Computed values

Q: What does HSE06 on r²SCAN+rVV10 geometries give for the 180° domain wall on (21-30) in wurtzite InN (an IDB* with a kink every 2½ cells, whose step moves those kinks) (remark: not checked against measurements)?
A: The wall energy is 228.9 mJ/m² and the domain-wall motion barrier per unit wall area is 138.2 mJ/m².

Task: estimate the r²SCAN+rVV10 result for the 180° polarization domain wall on the (010) plane of orthorhombic Hf0.5Zr0.5O2 (space group No. 29, Pca2_1) (with the tetragonal pattern reversed and the polar layers in register, which is locally Pbca, cations ordered in planes that alternate along c, at +1% biaxial strain across the polar axis) (remark: not checked against measurements).
Answer: wall energy -9 mJ/m², DW motion barrier for a uniform one-step displacement of the whole wall, O confined to its cation tetrahedron 600.1 mJ/m², lattice depinning field of a rigid domain wall at 0 K for the path keeping oxygen in its cation tetrahedron 39 MV/cm, ΔP across the wall (O staying in its cation tetrahedron) 100.6 μC/cm2 and lattice expansion perpendicular to the wall plane -3 pm